Computed values

compound	symmetry	functional	remark	enthalpy of formation [eV per atom]
Sc3ZrO (scandium zirconium oxide)	Cm, #8	optPBE-vdW	-	-1.25
K2H2SSe	P-1	r²SCAN	-	-0.87
CoCuIn3 intermetallic	P3m1, #156	SevenNet-0 (machine-learned potential)	-	0.03
Cd4 S1 Se1 Te2	Pm, #6	MS1	doubtful: it includes the strain energy of another functional's geometry	-0.51
LaRh4In6 intermetallic	I-42m, #121	GGA-PBEsol	-	-0.43
CsBeCl3	C2/m	HSE	-	-1.84
Ti4InSbN2	P-6m2	HSE	doubtful: it includes the strain energy of another functional's geometry	-1.12
Zr3CuAl3Si2 (zirconium copper aluminum silicide)	P-62m, #189	PET-MAD-S 1.6 (machine-learned potential)	-	-0.66
C2 Hf1 N1 Ti2	I4mm, #107	optB88-vdW	doubtful: it includes the strain energy of another functional's geometry	-1.37
MoNi2Al intermetallic	P4/mmm, #123	MS-B86bl	doubtful: it includes the strain energy of another functional's geometry	-0.32
Ag6AsPSe8	Pm	DFT-LDA	doubtful: it includes the strain energy of another functional's geometry	0.01
Ca2Pb2Te3S	I4/mmm	DFT-LDA	doubtful: it includes the strain energy of another functional's geometry	-1.06
Ni2Ag2In5Bi intermetallic	P3m1, #156	r²SCAN+rVV10	doubtful: it includes the strain energy of another functional's geometry	0.00
Ag2 S3 Si1	P21/c, #14	r²SCAN+D3(BJ)	doubtful: it includes the strain energy of another functional's geometry	-0.51
MoIrAl intermetallic	Imma, #74	HSE	doubtful: it includes the strain energy of another functional's geometry	-0.40
TaW3Co6 intermetallic	P1, #1	GGA-PBEsol	-	-0.03
Ba3Pd7In2 intermetallic	C2/m, #12	r²SCAN+SOC	doubtful: it includes the strain energy of another functional's geometry	-0.63
TaNbIrAl3 intermetallic	P63mc, #186	GGA-PBEsol	-	-0.59
Ti3Ru2 intermetallic	P4/mmm, #123	r²SCAN+D3(BJ)-ATM	doubtful: it includes the strain energy of another functional's geometry	-0.67
Ca3RhIn3Ge2 (calcium rhodium indium germanide)	P-62m, #189	SOGGA	doubtful: it includes the strain energy of another functional's geometry	-0.57
Ag3 As1 Ca3 Sb2	P-62m, #189	SCAN+rVV10	-	-0.78
La3Bi2Te (lanthanum bismuth telluride)	P-3m1, #164	GGA-PBEsol	-	-1.26
Mg1 S3 Te2 Zn4	R3m, #160	HSE	-	-0.82
TaV4S8	C2/m	GGA-PBEsol	doubtful: it relaxed to a cell whose proportions differ from the given one's by over 8%	-1.03
Cu1 Ga1 S1 Te1	Cc, #9	MACE-MPA-0+D3(BJ) (machine-learned potential)	-	-0.40
Ag1 As6 Au1 Ca4 Cu8	I-42m, #121	HSE	doubtful: it includes the strain energy of another functional's geometry	-0.54
As2 Si1 Sr1	I-42d, #122	PET-OMAD-S (machine-learned potential)	-	-0.61
Bi1 Ga1 Hf1 Ni2 Ti1	Fdd2, #43	SevenNet-l3i5 (machine-learned potential)	-	-0.42
La2PdCuGe2 (lanthanum palladium copper germanide)	P-6m2, #187	r²SCAN+SOC	-	-0.88
Br1 Cs1 O3 U1	P21/m, #11	GGA-PBEsol	-	-2.70
ScPdAuAg	I-4m2	GGA-PBEsol	-	-0.64
Au4 Cs6 K1 P4 Rb1	Cm, #8	MS-B86bl	doubtful: it includes the strain energy of another functional's geometry	-0.43